When rutile-type SiO2 is calculated with DFT (PBEsol), the energy relative to the P3221 phase is -43.07 meV per atom.